Simulation summary

Formula & Symmetry & System & Functional & d_min(Cu–Cu) at peak stress (neighbor pairs of the unstrained lattice) [Å] & Longest Cu–Cu bond length at peak stress (bonds as defined in the unstrained crystal) [Å] \\
\hline
copper & No. 225 & fully relaxed (001)[100] shear deformation & r²SCAN & 2.46 & 2.74 \\